Calculated properties

LaBN₂ (R-3m) by MS2 (remark: doubtful) -> hole eff. mass (directional harmonic avg.) 0.833 m0
SrZnO₂ (R-3m), -1% (10-10) biaxial strain by SevenNet-0 (machine-learned potential) -> strain-induced change in total energy 1.445 meV atom⁻¹, average in-plane stress (tensile positive) -1.181 GPa